| formula | case | functional | result |
|---|---|---|---|
| TS1 structure on the aqueous-phase pathway for Sc–O scission of ScF₂(H₂O)-OSc(OH)₂(H₂O) (a molecular model of Sc₂O₃) by the HF₂⁻ anion | 3 further explicit waters, etchant at 1 mol/L, a path on which the metal first binds the new group; at this point: Sc-F forms | B3LYP-D4/C-PCM | distance between the central Sc and the leaving O 2.080 Å; imaginary frequency magnitude 120 cm⁻¹; incipient Sc–F bond length 2.790 Å; angle between the forming bond and the leaving-group bond 76 degrees |
| first transition state for aqueous cleavage of the Sc-O bond in Sc(OH)₂(H₂O)-OSc(OH)₂(H₂O), a cluster model of Sc₂O₃, by H₂O₂ with its O-O bond intact | 3 further explicit waters, etchant at 1 mol/L, a path on which the metal first binds the new group; at this point: Sc-O forms | B3LYP-D4/C-PCM | distance between the central Sc and the leaving O 2.115 Å; imaginary frequency magnitude 93 cm⁻¹; incipient Sc–O bond length 2.766 Å; angle between the forming bond and the leaving-group bond 74 degrees |